When SiClI₃(ads) → SiI₃(ads) + Cl(ads) on Si-terminated Mo₅Si₃(110) is calculated with RPBE//rev-vdW-DF2 (remark: not checked against measurements), the reaction energy (each species adsorbed separately) is -0.11 eV.
We ran LAK on r2SCAN geometries on a Ga atom (bonded to 4 O; 3.19 Å from the defect) at an O vacancy holding one H (charge -1; as H on metal; the missing O was bonded to 4 Ga; nearest metals Ga at 1.4 Å, Ga at 1.8 Å, Ga at 2.3 Å, Ga at 2.5 Å and Ga at 3.3 Å) in amorphous oxide of In and Ga in the atomic ratio 1:5 (remark: such values missed their lab check; a learned potential made the glass; it may ionize in a larger cell; metals trap two of the electrons, and in HSE06 such forms are almost never as stable as charge +1) and found that its quadrupole coupling C_Q of ⁷¹Ga is 20.8 MHz.
We ran HSE06-D3(BJ)//r2SCAN+rVV10 on the etch step *GaCl + Cl2(g) → *GaCl-Cl + Cl (on 1 As), where Cl is shared with Ga (Cl2 splitting its Cl-Cl bond; once the site has reacted with 1 Cl2) on unpassivated GaAs(110) surface (computational cell spanning 1.35 nm² in the surface plane) (remark: its k-points omit Γ, so the gap may be too wide; the molecule first splits at other atoms; the saddle covers only a later part of the step) and found that its calculated gap of the thin slab with its surface states (at the transition state) is 1.98 eV.
We ran HSE06 hybrid DFT on amorphous gallium zinc oxide (2:1 Ga:Zn) with one O replaced by N (O site, originally CN = 3 with r(O–Ga) = 1.83, 1.84 Å and r(O–Zn) = 2.02 Å) (remark: a learned potential made the glass; not checked against measurements, and a related check on crystals missed; the RPA puts such levels lower in energy; one site in one model) and found that its transition level below conduction band (+1/-1) is 1.34 eV.
We ran PBEsol on r2SCAN+rVV10 geometries on a polar Pca2_1 Hf₀.₅Zr₀.₅O₂(111) slab between the (0001) faces of two ruthenium electrodes shorted together (6 cation planes thick, ordered alloy, hcp Ru strained to fit the film, abrupt single-domain model, polarization counted from cubic fluorite, with Hf in place of all the outermost cations at its top interface, polarized toward the top interface) (remark: not checked against measurements) and found that its shift of the top interface's electron barrier from the stoichiometric interface's is -0.10 eV.
We ran ωB97M-V/SMD//B3LYP-D4 on the P-O bond-breaking step in PSG wet etching by aqueous HF (cluster model PO(OH)₂-OSi(OH)₃) (associative pathway, 3 additional explicit waters, etchant concentration 1 mol/L) (remark: this method missed its lab check) and found that its Gibbs energy barrier at 25 °C (largest rise from the reactants or any minimum reached first) is 119.3 kJ/mol and its log10 of the Eyring rate per bond in s⁻¹ (25 °C, 1 mol/L of etchant) is -8.1.
When the polar Pca2₁ phase of Hf₀.₅Zr₀.₅O₂ with 6.25 cat.% Ba and compensating vacancies on 3.12% of O sites ((111)-oriented film at -2% epitaxial strain, biaxial, one Hf₁₅Zr₁₅Ba₂O₆₂ special quasirandom structure, uniform switching through the Pbcm phase, oxygen ions passing through the cation planes) is calculated with r2SCAN+rVV10 (remark: this method missed its lab check; real films switch at far lower fields), the intrinsic coercive field from the path's steepest slope (forward) is 15.1 MV/cm and the intrinsic coercive field from the path's steepest slope (backward) is 16.1 MV/cm.
When one impact of a neutral 25 eV Ar atom on hydroxylated monoclinic HfO2(-111), with 2.3 terminal OH and 2.3 bridging OH per nm², after adding 6.1 HF per nm² (normally incident, aim offset 0.1 Å from the highest Hf atom, line passing H (0.9 Å above the top) at 1.56 Å and H (0.8 Å above the top) at 1.62 Å, slab 0 K, depth origin at the host's highest atom, increasing downward, negative above) is calculated with r2SCAN molecular dynamics (remark: one trajectory, not a mean), the depth of the projectile (at 1.2 fs) is -3.43 Å, the depth of the projectile (at 7.1 fs) is -2.78 Å, the depth of the projectile (at 13 fs) is -2.14 Å, the depth of the projectile (at 19 fs) is -1.52 Å, the depth of the projectile (at 22.9 fs) is -1.19 Å and the depth of the projectile (at 28.7 fs) is -0.85 Å.
We ran r2SCAN-D4//ωB97X-D3(BJ) on the homogeneous gas-phase protolytic reaction between WBr₅ and CH₃CH₂OH producing W(CH₃CH₂O)Br₄ and HBr (remark: the same calculation in ωB97M-V missed its lab check on transition metals' reaction enthalpies; strong spin-orbit coupling is left out) and found that its reaction enthalpy at 298 K is -49.7 kJ/mol.
We ran DD-PBE0 on HSE06 geometries on a complex of an aluminum substitutional and a sulfur substitutional (Al_{Ge}–S_{Ge}) in diamond-cubic germanium (q = 0, S = 1/2, nearly C_3v, lattice parameters fixed at experimental values) (remark: the cell is far too small for this state; sensitive to the k-mesh) and found that its net spin on all the Al atoms is 0.01 electrons, its net spin on all the Ge atoms is 0.93 electrons and its net spin on all the S atoms is 0.05 electrons.
We ran HSE06 hybrid DFT on a complex of carbon replacing oxygen and tantalum replacing zirconium (C_{O}–Ta_{Zr}) in monoclinic zirconia in P2₁/c (0 charge state, spin-1/2, at the O site with 4 Zr neighbors at an average distance of 2.21 Å, near-C1 symmetry) (remark: this charge is never the stable one) and found that its net spin on all the C atoms is 0.69 electrons, its net spin on all the O atoms is 0.20 electrons, its net spin on all the Ta atoms is -0.01 electrons and its net spin on all the Zr atoms is 0.12 electrons.
We ran r2SCAN meta-GGA on an O atom (bonded to 1 In and 2 Ga; 3.26 Å from the defect) at an O vacancy (charge 0; the missing O was bonded to 2 In and 1 Ga; nearest metals Ga at 1.6 Å, In at 1.7 Å, In at 2.7 Å, In at 2.9 Å and Ga at 3.4 Å) in amorphous oxide of In and Ga in the atomic ratio 1:2 (remark: not checked against measurements; a learned potential made the glass; with the core hole its sign may differ) and found that its initial-state O 1s binding-energy shift (relative to its element's mean in the defect-free film) is -0.16 eV and its initial-state O 1s binding-energy shift (relative to the same atom without the defect) is -0.08 eV.
We ran r2SCAN ΔSCF on osmium replacing gallium (Os_{Ga}) in CuAu-type In₀.₅Ga₀.₅As (In and Ga in alternate (001) planes (the real alloy is mostly random), charge +1, atom: In with 4 As at 2.62 to 2.68 Å, 4.2 Å from the defect) (remark: such values missed their lab check, which had only other elements; one k-point can split like atoms by about 0.3 eV) and found that its core-level In 3d binding-energy shift (relative to the perfect crystal) is 0.13 eV, its initial-state part of the In 3d shift (relative to the perfect crystal) is 0.19 eV and its final-state (screening) part of the In 3d shift (relative to the perfect crystal) is -0.06 eV.
We ran r2SCAN+rVV10 on the band of the N-H stretch of weakly hydrogen-bonded NH bonded to two Si (3 modes per cell) at the reacting site after the step N-H* + HfCl4 → N-HfCl3* + HCl on NH₂/NH-terminated β-Si₃N₄(101̄0) (4.5 NH₂ nm⁻², 4.5 NH nm⁻²) (cell covering 1.3 square nanometres) (remark: not checked against measurements; the product may have lower forms) and found that its infrared intensity (per cell, field normal to the surface) is 110 km/mol.
We ran LAK ΔSCF on r2SCAN geometries on an O atom (of a hydroxyl; neighbours Zn at 1.90 Å (which has 4 O), Zn at 1.95 Å (4 O), Ga at 2.26 Å (5 O); H at 1.005 Å; 1.01 Å from the defect) at interstitial H (charge +1; as a hydroxyl; nearest metals Ga at 2.3 Å, Zn at 2.4 Å, Zn at 2.4 Å, Ga at 2.7 Å and Ga at 3.0 Å) in amorphous InGaZnO_x (In/Ga/Zn molar ratio 1/4/1) (remark: a learned potential made the glass; without the cell's charged background, about 0.2 eV higher per unit of positive charge) and found that its core-level O 1s binding-energy shift (relative to its element's mean in the defect-free film) is 0.78 eV.
We ran HSE06 hybrid DFT on Ti on B's site in BN in F-43m (charge 0, spin 1/2, about D2d symmetry, nucleus: N with 3 B at 1.52 to 1.53 Å and 1 Ti at 1.85 Å, 1.85 Å from the atom with the most spin, mean of 4 alike) and found that its isotropic ¹⁴N hyperfine coupling a is -3.52 MHz, its axial ¹⁴N hyperfine coupling b (A∥ = a + 2b) is 0.53 MHz, its quadrupole coupling eQVzz/h of ¹⁴N is -2.78 MHz, its field-gradient asymmetry η is 0.11, its net spin on the atom (in its Voronoi cell) is 0.015 electrons and its net s spin on the atom (in its PAW sphere) is -0.001 electrons.